DFT results

GGA-PBE gives a 2D sheet of Ga$_6$TeSe$_5$ an energy of formation of -0.5 eV/atom.
MACE-MPA-0 (machine-learned potential) predicts that WTaGe$_2$Si$_2$ (space group Amm2) has an energy of formation of -0.2 eV/atom.
PW91 gives MgCa$_3$F$_8$ (space group Pm$\bar{3}$m) an energy of formation of -3.8 eV/atom.
GGA-PBEsol gives Au3Ag (space group C2/m) an energy of formation of 0.0 eV/atom.
GGA-PBEsol predicts that a 2D sheet of Pt$_2$Sn$_2$Se$_3$S$_5$ (remark: doubtful: it includes the strain energy of another functional's geometry) has an energy of formation of -0.4 eV/atom.
MACE-MPA-0 (machine-learned potential) predicts that SnPtS4 (space group C2/m) (remark: doubtful: it includes the strain energy of another functional's geometry) has an energy of formation of -0.4 eV/atom.
PET-OMAD-S+D3(BJ) (machine-learned potential) gives BiSbTe$_3$ (space group R3m) an energy of formation of -0.2 eV/atom.
PBE+D3(BJ) predicts that ZrSeTe (space group P3m1) has an energy of formation of -1.1 eV/atom.
GGA-PBE predicts that Al$_2$In$_3$As$_2$Sb$_3$ (space group Imm2) has an energy of formation of -0.2 eV/atom.
SevenNet-0+D3(BJ) (machine-learned potential) gives SnSiO4 (space group C2221) an energy of formation of -2.1 eV/atom.
revPBE+D3(BJ) gives AlInP$_2$ (space group R3m) (remark: doubtful: it includes the strain energy of another functional's geometry) an energy of formation of -0.3 eV/atom.
r²SCAN gives Al$_3$GaAs$_4$ (space group Cc) (remark: doubtful: it includes the strain energy of another functional's geometry) an energy of formation of -0.6 eV/atom.